{"compound": "S replacing O near the interface of amorphous HfO2 on a single MoS2 layer", "system": "5.5 Å into the amorphous HfO2 from interface 2, at a site bonded to 3 Hf", "method": "TASK", "remark": "one site in one model; not converged with the cell's size; its depth differs with its charge; the same calculation in HSE06 missed its lab check", "E(+4/+2) − E_v, 1L-MoS2 [eV]": 1.03, "E(+2/0) − E_v, 1L-MoS2 [eV]": 1.55}